Calculations on Lu4Fe3O12 (space group C2) with r²SCAN+U yield a density of 8.06 g/cm³ and an energy above competing phases of 63 meV/atom.
With r²SCAN+U fit to orders, mean field, we obtain for MnPtF6 (space group R-3) (transition: Néel) a mean-field Néel temperature by the fit to orders of 22 K.